DFT results

compound, system, method, remark, "E_seg,min (from a bulk Mo interstitial site, negative if bound) [eV]"
H at the Σ19 (116)[1-10] symmetric tilt grain boundary in bcc Mo, one solute atom per 0.61 nm², RPBE, the same calculation in r2SCAN missed its lab check, -0.90